[ωB97M-V//ωB97X-D3(BJ)] loss of a neutral C atom from gaseous CBr⁺ to give Br⁺ (remark: not checked against measurements): ΔE of dissociation at 0 K = 6.34 eV